VNi5 (space group No. 12) was studied in GAM, where its formation enthalpy equals -0.10 eV per atom. Within DFT (PBEsol), ordered Zr0.5Ti0.5Co (space group No. 123) (P4/mmm order with 67% unlike pairs) is found to have a formation enthalpy of -0.32 eV per atom.